AlAg (P-6m2, no. 187) was studied in DFT (r2SCAN), where its D(E) averaged from about 0.2 eV below to about 0.2 eV above EF equals 0.231 states/eV per atom and its Fermi velocity averaged over the Fermi surface equals 10.40 10⁵ m/s.
TlSbO2 (P4mm) (under -2.25% of biaxial strain in the (001) plane (on the ordered crystal's own axes)) was studied in rev-vdW-DF2 (remark: doubtful), where its c-axis length equals 5.395 Å.
B substituting for C in Hf2CH (R-3m) (1 in 7) was studied in DFT (PBE) (remark: doubtful: it includes the strain energy of another functional's geometry), where its ΔE_sub equals 0.7 eV.
Within DFT (PBE), Ge2Ga2Te5 (P-3m1, no. 164) is found to have a D(E) averaged from about 0.4 eV below to about 0.4 eV above EF of 0.441 states/eV per atom.
Within SCAN, AlAgTe2(110) surface (I-42d, no. 122) (13.2 Å thick) (remark: doubtful: it includes the strain energy of another functional's geometry) is found to have an E_surf of 0.3 J/m^2.
Pd2CoHf3Ge3(010) surface (Amm2, no. 38) (17.7 Å thick) was studied in DFT (r2SCAN), where its E_surf equals 2.1 J/m^2.
A neutral Zn-on-Ge antisite defect (Zn_Ge) (site 1 of 2) in ZnMgGe2O6 (R3, no. 146) (40-atom supercell) was studied in DFT (PBEsol), where its net spin magnetisation per cell equals 2 μB and its largest local spin magnetic moment μ_spin equals 0.192 μB.
An isolated sheet of ZrSSe (P3m1, no. 156) (number of layers: 2) was studied in GLLB-SC, where its harmonic mean of the directional hole effective masses equals 0.265 m0.
P substituting for Te (P_Te) (site 1 of 2) in SnGe2SeTe2 (Cm, no. 8) (1 in every 8 substituted) was studied in PET-OMat-S (machine-learned potential), where its ΔE_sub equals 0.6 eV.
The (100) surface of GaAlSb2 (P-4m2) (6.5 Å film) was studied in DFT (PBEsol), where its E_surf equals 0.6 J/m^2.
P substituting for Se (P_Se) in HfSe2 (P-3m1, no. 164) (biaxial ε∥ = -1.5% on (0001), doping level 1/18) was studied in revTPSS, where its calculated electronic gap between occupied and empty levels equals 0.000 eV.
In the lab, SrO (Fm-3m) shows an electron affinity of 1 eV. The (001) surface of rock-salt SrO (Fm-3m) (12.8 Å film) was studied in HSE06@PBE, where its electron affinity χ equals 1.0 eV.
La4S3OTe2 (C222, no. 21) was studied in DFT (PBEsol), where its volume per atom equals 27 Å3/atom.
TiHfC2(10-10) surface (R-3m, no. 166) (4.6 Å thick) was studied in DFT (PBEsol), where its E_surf equals 4.3 J/m^2.
Within DFT (PBEsol), GaScCu2O4 (P-3m1, no. 164) is found to have a unit cell dimension a of 3.092 Å and a c-axis length of 11.39 Å.
Within DFT (PBE), Ir3Ni2PtCu3 (P31m) is found to have a D(E) averaged from about 0.4 eV below to about 0.4 eV above EF of 1.148 states/eV per atom, a spin polarisation near the Fermi level of -15.44 %, a largest local spin magnetic moment μ_spin of 0.615 μB and a mixing energy relative to IrNiCu and IrPtCu in the P3m1 structure of -20.16 meV per atom.